Calculated properties

## unsupported 8-cation-layer (011) slab cleaved from ferroelectric o-ZrO2 (Pca21), polar axis along c, 1×2 cell, OH⁻ added to the positive face and H⁺ to the negative face, 3 of each per 76 Å² cell
r2SCAN on r2SCAN+rVV10 geometries results
remark: not checked against measurements
bulk energy of the parent phase with respect to monoclinic P21/c bulk: 50.0 meV per cation